Computed values

At the r²SCAN+rVV10 level, Rb3BiO4 (space group Pmn21) shows a formation energy of -1.40 eV/atom. At the r2SCAN level, CaPoF6 (space group P1) shows a formation energy of -3.04 eV/atom.